DFT results

Calculations on monoclinic AlIn5As6 (Cm, #8) (under uniaxial strain of +1% in the [010] direction) with SCAN yield a theoretical smallest direct gap of 0.269 eV. With PBEsol, we obtain for rhombohedral ordered Sn0.2Ge0.1Si0.7 (R3m, #160) ((0001) biaxial strain, ε = +3%) a theoretical band gap of 0.00 eV. Calculations on orthorhombic Hf2ZrTiO8 (Cmmm, #65) ((010) biaxial strain, ε = -2.4%) with PET-OMat-S (machine-learned potential) yield an energy relative to the unstrained cell of 24.78 meV/atom and a mean in-plane stress, positive in tension of -14.17 GPa. Calculations on HfZrO4 (P-4m2) (+1.6% uniaxial strain along [110]) with PBE yield a mean electronic relative permittivity of 5.268 and a long-wavelength refractive index (mean over directions) of 2.295.